[HISS] Pt-Rh-Ni-Al compound PtRhNiAl3 in P4mm, No. 99 (remark: doubtful: it includes the strain energy of another functional's geometry): ΔE relative to the I4/mmm configuration = 7.212 meV/atom
[LAK] lead cadmium tin telluride Pb2CdSnTe4 in Cccm, No. 66 (remark: doubtful: it includes the strain energy of another functional's geometry): ΔE relative to the I4/mmm configuration = -10.62 meV/atom